Q: What does DFT (r2SCAN) give for the monoclinic Ir2AlSb3Te2(101) surface (No. 7)?
A: The surface energy is 0.9 J/m².

Q: What does DFT (r2SCAN) give for the tetragonal Cs4Na4Sb(101) surface (No. 87)?
A: The surface energy is 0.1 J/m².

Task: estimate the DFT (r2SCAN) result for the monoclinic Tb2Fe17C(110) surface (No. 12).
Answer: surface energy 2.2 J/m²

Q: What does DFT (r2SCAN) give for the (011) surface of La2FeRhO6 (P21/c)?
A: The surface energy is 1.6 J/m².

Task: estimate the DFT (r2SCAN) result for the (0001) surface of K4Dy3BiS8 (R-3m).
Answer: surface energy 0.6 J/m²

Q: What does DFT (r2SCAN) give for the cubic Zn4P6N12S(111) surface (No. 217) (remark: may be polar)?
A: The surface energy is 2.1 J/m².

Task: estimate the DFT (r2SCAN) result for the cubic Sc2C3(211) surface (No. 220).
Answer: surface energy 1.1 J/m²

Q: What does DFT (r2SCAN) give for the orthorhombic ThZrGe2NbN7(110) surface (No. 35)?
A: The surface energy is 1.1 J/m².

Q: What does DFT (r2SCAN) give for the orthorhombic Hf2AlSi2(010) surface (No. 71)?
A: The surface energy is 1.5 J/m².

Q: What does DFT (r2SCAN) give for the monoclinic LiMg5Sn5VN12(031) surface (No. 7) (remark: may be polar)?
A: The surface energy is 1.7 J/m².

Q: What does DFT (r2SCAN) give for the monoclinic Mn4Co4GeSi3(10-1) surface (No. 6)?
A: The surface energy is 1.7 J/m².

Task: estimate the DFT (r2SCAN) result for the (211) surface of CuAl2Si2As5 (C2).
Answer: surface energy 0.8 J/m²

Q: What does r²SCAN+U give for the (010) surface of NiGeO3 (C2/c)?
A: The surface energy is 1.1 J/m².

Q: What does DFT (r2SCAN) give for the monoclinic NaBaMgGeN3(11-2) surface (No. 12)?
A: The surface energy is 0.8 J/m².

Q: What does r²SCAN+rVV10 give for the hexagonal BiPd3Te2(10-16) surface (No. 194)?
A: The surface energy is 0.8 J/m².

Q: What does DFT (r2SCAN) give for the cubic PtSiS(201) surface (No. 198) (remark: may be polar)?
A: The surface energy is 1.5 J/m².

Q: What does DFT (r2SCAN) give for the triclinic BaGa2SiS6(001) surface (No. 1) (remark: may be polar)?
A: The surface energy is 0.5 J/m².

Task: estimate the DFT (r2SCAN) result for the monoclinic Pb4TiSn2TeO13(121) surface (No. 4).
Answer: surface energy 1.0 J/m²

Q: What does r²SCAN+rVV10 give for the (101) surface of Sc4HO2 (P-42m)?
A: The surface energy is 1.1 J/m².

Task: estimate the DFT (r2SCAN) result for the monoclinic Sr3La2O6(131) surface (No. 12).
Answer: surface energy 0.6 J/m²

Q: What does r²SCAN+rVV10 give for the trigonal K2Al4GeSiAs2(11-20) surface (No. 156)?
A: The surface energy is 0.7 J/m².

Q: What does DFT (r2SCAN) give for the monoclinic Ge3P5(001) surface (No. 8)?
A: The surface energy is 0.0 J/m².

Q: What does DFT (r2SCAN) give for the (110) surface of Ca3Al2Si3O12 (Ia-3d)?
A: The surface energy is 1.6 J/m².

Task: estimate the r²SCAN+rVV10 result for the (001) surface of CsAu9Ga16 (P4/mmm).
Answer: surface energy 0.4 J/m²

Q: What does DFT (r2SCAN) give for the (112) surface of RuBe3 (I4/mmm)?
A: The surface energy is 2.3 J/m².

Task: estimate the DFT (r2SCAN) result for the cubic La3Cu3Bi4(211) surface (No. 220) (remark: may be polar).
Answer: surface energy 0.9 J/m²

Q: What does DFT (r2SCAN) give for the monoclinic Ge5P6(100) surface (No. 12) (remark: may be polar)?
A: The surface energy is 0.3 J/m².

Q: What does DFT (r2SCAN) give for the chalcopyrite manganese germanium phosphide(101) surface?
A: The surface energy is 1.1 J/m².

Q: What does DFT (r2SCAN) give for the monoclinic AlNbO3(40-1) surface (No. 12)?
A: The surface energy is 1.9 J/m².

Task: estimate the DFT (r2SCAN) result for the stannite CuZn2GaS4(102) surface.
Answer: surface energy 0.6 J/m²

Task: estimate the r²SCAN+U result for the orthorhombic PtWO4(001) surface (No. 62).
Answer: surface energy 0.4 J/m²

Q: What does r²SCAN+U give for the orthorhombic perovskite calcium manganese oxide(100) surface?
A: The surface energy is 1.4 J/m².